Simulation summary

Within GGA-PBEsol, randomly placed Ta vacancies in TaN (space group Fm-3m) (5.8 per 100 lattice sites, or 12% of the Ta sites) (remark: the perfect host distorts too) is found to have a shortest Ta–Ta distance of 2.73 Å, a d_min(Ta–N) of 1.85 Å and a shortest N–N distance of 2.80 Å. Within transition-state theory on r2SCAN+rVV10, the reaction O-[C6H11]* + HfCl4 → O-HfCl3* + [C6H11]Cl at a full inhibitor layer of 3-hexyne (bound by hexyne + H* → C6H11*; 2.7 per nm²) on a-MoO3 surface (4.1 OH nm⁻²) representing the native oxide of molybdenum (lateral cell area 1.46 nm², under 10 Pa of gas) (remark: not checked against measurements; from a constrained structure, not a true saddle; its electronic state is in doubt; one patch of a glass that a learned potential made; other bonds change too; with estimated vibrations) is found to have an Arrhenius activation energy referenced to the adsorbed state at 250 °C of 0.55 eV, a log10 of the forward prefactor in s⁻¹ at 250 °C, with the adsorbed state as the initial state of 13.6, a log10 of the forward rate constant from the adsorbed state (s⁻¹) at 250 °C of 8.3, a base-10 logarithm of the reverse rate coefficient in s⁻¹ at 250 °C of 11.8 and a log10 of the reaction probability at 250 °C of -0.3. Within LC-ωPBE-D3(BJ)/SMD//B3LYP-D4, the H2O2 + SiH2(OH)(SiH2OH) reaction yielding H2O + SiH2(OH)(OSiH2OH) in water (non-ionized species at 1 mol·L⁻¹ in pure water, solvent not modeled explicitly) (remark: checked against only a few measurements) is found to have a reaction Gibbs energy ΔrG at 25 °C of -557.8 kJ mol⁻¹. Within r²SCAN, O-vacancy defect near the interface of an amorphous Al2O3 film on amorphous InGa3Zn2O8 (1.9 Å from interface 1 in a-Al2O3, coordinated by 2 Al and 1 Ga) (remark: one site in one model; shallow levels aren't counted; a nearby site is lower; a lower state of another sort isn't counted; a lower structure may be missing) is found to have a q for E_VBM ≤ EF ≤ E_CBM in a-InGa3Zn2O8 of 2 e. Within PBEsol ΔSCF on r2SCAN+rVV10 geometries, a Hf atom (in C9H24HfN3O3; bonded to 3 N, and to 2 O of the surface) of the adsorbed product of the step O-Hf(NEtMe)3* + O3 → O-Hf(NEtMe)2(NMeCHMe-OOOH)* (earlier: Hf(NEtMe)4 binds at O-H and loses NEtMe as HNEtMe) on monoclinic HfO2(-111) hydroxylated to 2.3 bridged and 2.3 terminal OH groups/nm² (surface coverage 0.76 nm⁻²) (remark: not checked against measurements; the product may have lower forms; less sure for a transition metal in a compound) is found to have a Hf 4f7/2 binding energy minus that of Hf coordinated to 4 N in gas-phase TEMAHf of 0.65 eV. a vacuum-separated HfO2 (101) slab containing 6 cation planes and constructed from the tetragonal structure (space group P42/nmc) (indexed on a 3.6 × 3.6 × 5.2 Å cell, 1×2 cell, bare, doped with 1 Si for Hf per 89 Å² cell, dopants in the outermost cation layer) was studied in PBEsol on r2SCAN+rVV10 geometries (remark: not checked against measurements; the doped film is only metastable), where its Si substitution energy referenced to α-cristobalite (taken up) and monoclinic HfO2 (given off) equals 0.521 eV per Si and its Δ(E_vac,near − E_vac,far) on doping (faces near to and far from the dopants) equals 0.56 eV. the gas-phase reaction [CuMe]2 → 2 CuMe was studied in r2SCAN-D4//PBE0-D3(BJ) (remark: not checked against measurements), where its enthalpy of dissociation at 298 K equals 126.5 kJ mol⁻¹. An O atom (neighbours Ga at 1.97 Å (which has 5 O), In at 2.09 Å (6 O), In at 2.10 Å (5 O); 3.15 Å from the defect) at an O vacancy (charge +1; the missing O was bonded to 3 In; nearest metals In at 1.9 Å, In at 2.1 Å, In at 2.3 Å, In at 3.4 Å and In at 3.4 Å) in amorphous In-Ga-O with In:Ga = 2:1 was studied in HSE06 on r2SCAN geometries (remark: a learned potential made the glass; this form is never the stable one in HSE06), where its atomic s spin population ρs in the PAW sphere equals 0.007 electrons and its p component of the local spin magnetization in the PAW sphere equals 0.067 electrons. Within GGA-PBEsol, SrTiO3 (perovskite, 4 f.u. cell, 1 Ce in place of Ti) (stress-free, space group P1, pseudocubic axes a ≤ b ≤ c) (remark: not checked against measurements) is found to have a cell length a of 3.970 Å, a length of lattice vector b of 3.970 Å, a c lattice parameter of 4.094 Å, a V per formula unit of 64.52 Å3, an avg. ∠M–X–M (X = anion linking MX₆ octahedra) of 160.0 degrees and a largest absolute difference between a cell angle and 90° of 0.2 degrees. The reaction Al(HCOO)2* + F* → Al vacancy + AlF(HCOO)2(g) at a top Al atom (originally bonded to 5 F) on non-crystalline AlF3 (1.39 nm² supercell) was studied in HSE06-D3(BJ)//r2SCAN+rVV10 (remark: not checked against measurements; a state may be metastable; one site of one small amorphous model), where its energy to desorb the etch product equals 3.83 eV. Ca-Hf co-doped wurtzite AlN with 8.33% Ca and 8.33% Hf on the cation sites ((0001) film, +1% biaxial strain, one Al40Ca4Hf4N48 SQS) was studied in r²SCAN (remark: the same calculation in r2SCAN+rVV10 missed its lab check), where its high-frequency dielectric constant perpendicular to the c axis equals 4.60 and its electronic dielectric constant along [0001] equals 4.82. Within r2SCAN+rVV10, the reaction [C6H3N3]H* + RuO4 → [C6H3N3]ORuO2(OH)* at a full inhibitor layer of benzotriazole (bound by benzotriazole + NH2* → C6H4N3* + NH3; 3.4 per nm²) on amorphous Si3N4 surface with 4.3 NH2 nm⁻² and 4.3 NH nm⁻² (surface cell area 1.16 nm²) (remark: not checked against measurements; its edge-sharing tetrahedra may be unusually reactive; one patch of a glass that a learned potential made; the slab has a lower form) is found to have an apparent activation energy relative to the separated reactants of 0.29 eV, a barrier height measured from the adsorbed state of 1.03 eV and an adsorbed-product state energy with respect to the isolated reactants of -1.55 eV. Within rev-vdW-DF2, O* on Rh(111) at an acac* precoverage of 1.3 nm⁻² (1.57 nm² cell, acac: acetylacetonate) is found to have a net Bader charge of the adsorbate of -0.76 e, a ΔWF on adsorption of 0.06 eV and a highest harmonic vibrational frequency of the adsorbate of 484 1/cm. Within rev-vdW-DF2, adsorbed cyclo[CH(SiCl)CHCHCHCH] on the Si-terminated NbSi2(10-12) surface is found to have a nearest surface Nb distance from adsorbate Si of 2.62 Å, a nearest-neighbor distance from adsorbate Si to surface Si of 2.76 Å, a nearest surface Si distance from adsorbate C of 1.95 Å, an intra-adsorbate Cl–Si bond length of 2.20 Å, an intra-adsorbate Si–C bond length of 1.96 Å and a r_max(C–C), adsorbate-internal bonds of 1.55 Å. A B atom occupying a Si lattice site in Si2N2O (space group Cmc21) (charge +1, spin 1, about C1 symmetry, nucleus: N with 1 B at 1.65 Å and 2 Si at 1.80 to 1.82 Å, 2.66 Å from the atom with the most spin) was studied in HSE, where its ¹⁴N principal hyperfine coupling constant (smallest in magnitude) equals -4.25 MHz, its intermediate-magnitude principal value of the ¹⁴N hyperfine tensor equals -4.43 MHz, its largest-magnitude principal value of the ¹⁴N hyperfine tensor equals 51.5 MHz and its core contribution to A_iso(¹⁴N) equals -18.7 MHz. An interstitial F atom neighboring a monovacancy in diamond-cubic Ge (total magnetic moment 0 μB for q = +1 and 1 μB for q = 0) was studied in HISS (remark: the carrier changes its orbital on the way; from an extrapolated curve; such barriers missed their lab check, and real ones can be far lower), where its classical electron capture barrier at charge +1 from the configuration coordinate diagram equals 0.63 eV. Within r2SCAN-D4//ωB97X-D3(BJ), the gas-phase electron-impact dissociative ionization AuCl(C2H4) + e⁻ → Cl⁺ + Au(C2H4) + 2e⁻ (remark: not checked against measurements) is found to have an Eth (thermochemical, 0 K) of 17.61 eV. A Zn atom (neighbours O at 1.95, 1.96 and 1.97 Å; nearest metal Zn at 2.79 Å; 2.14 Å from the defect) at an O vacancy holding one H (charge 0; as H on metal; the missing O was bonded to 1 In and 2 Zn; nearest metals Zn at 1.8 Å, In at 1.9 Å, Zn at 2.1 Å, Zn at 2.5 Å and Zn at 3.2 Å) in a-InGaZnO4 at a low density of 5.24 g/cm³ was studied in LAK on r2SCAN geometries (remark: a learned potential made the glass; this form is never the stable one in HSE06), where its atomic s spin population ρs in the PAW sphere equals 0.005 electrons, its p component of the local spin magnetization in the PAW sphere equals 0.016 electrons and its d spin density integrated over the atom's PAW sphere equals 0.013 electrons. TiO2 (anatase, 8 f.u.) with 2 of the Ti sites occupied by Al and 1 of the O sites vacant (lowest arrangement found, (101) film at -2% biaxial strain, space group P-1) was studied in HSE06 on r2SCAN+rVV10 geometries (remark: not checked against measurements; the anatase cell is partly reconstructed; functionals give different space groups; for one orientation of the dopants), where its calculated electronic band gap equals 4.38 eV. Within r2SCAN+rVV10, a C atom (bonded to 3 H and C, and to W of the surface; one of 2 alike) of intact adsorbed acetylacetone (enol) on bare W(110) slab (surface coverage 0.88 nm⁻²) is found to have a length of the shortest carbon–hydrogen bond of 1.09 Å, a maximum bond distance r_max(C–H) of 1.14 Å, a r(C-C) of 1.50 Å, a C–W bond length to the surface of 2.71 Å and a z − z(top heavy atom of the adsorbate-free surface) of 2.7 Å. Within rev-vdW-DF2, an ordered monolayer of the alkene C14H25F3 (Si-H* + R-CH=CH2 → Si-CH2CH2R*, R = 12,12,12-trifluorododecyl) on Si(111), with one H on each top Si atom (3.91 molecules per nm², 2 per cell) (remark: this kind of calculation missed its lab check; such tilts were far too large) is found to have a mean tilt angle θ of the tails relative to the surface normal of 47.5 degrees. w-Al0.75Sc0.25N with 6.25% Zr and 2.08% compensating vacancies on the cation sublattice ((0001) film, biaxial strain ε = +2%, one Al32Sc12Zr3N48 quasirandom cell, no domain walls) was studied in r2SCAN+rVV10 (remark: not checked against measurements; functionals disagree widely), where its piezoelectric modulus e33 equals 3.28 C/m2. an isolated pair of neutral H and La atoms (lowest electronic state found, head-on collision, by centre-of-mass energy) was studied in scalar-relativistic ωB97M-V (remark: not checked against measurements), where its distance of closest approach r0 at E = 1 eV equals 1.326 Å, its distance of closest approach r0 at E = 3 eV equals 1.230 Å, its distance of closest approach r0 at E = 10 eV equals 1.040 Å, its distance of closest approach r0 at E = 30 eV equals 0.821 Å, its distance of closest approach r0 at E = 100 eV equals 0.573 Å and its distance of closest approach r0 at E = 300 eV equals 0.3724 Å. Within ωB97M-V//ωB97X-D3(BJ), the metathesis reaction Co(CH2CHCH2)(CO)3 + Zn(C2H5)2 → Co(C2H5)(CO)3 + Zn(CH2CHCH2)(C2H5) in the gas phase (remark: not checked against measurements; the saddle lies below the separated products) is found to have an activation enthalpy at 298 K relative to the separated reactants on the singlet surface of 48.7 kJ mol⁻¹.